According to MACE-MPA-0 (machine-learned potential), the TaFePt₂ (100) surface (space group I4/mmm) (3.8 Å thick layer) has a surface energy of 2.26 J/m2.

According to PET-OMAD-S (machine-learned potential), the La₃In₂Ga (101̄0) surface (space group P3̄m1) (9.4 Å thick layer) has a surface energy of 0.68 J/m2.

According to PET-OMAD-S (machine-learned potential), the Y₂PtSi (010) surface (space group Amm2) (5.9 Å thick layer) has a surface energy of 1.37 J/m2.

According to BLYP, the ThCr2Si2-type SrCo₂Si₂ (100) surface (7.8 Å thick layer) (remark: doubtful: it includes the strain energy of another functional's geometry) has a surface energy of 1.08 J/m2.